Simulation summary

When Ba8Ag7CuTe8F8 [I-4m2] is calculated with HSE06, the theoretical bandgap is 2.52 eV.

When BiInO<sub>4</sub> [Cmmm] is calculated with r2SCAN, the ρ<sub>calc</sub> is 8.03 g cm⁻³, the decomposition energy ΔE<sub>d</sub> (compound minus competing phases) is 27 meV/atom and the E<sub>coh</sub> per atom is 3.97 eV atom⁻¹.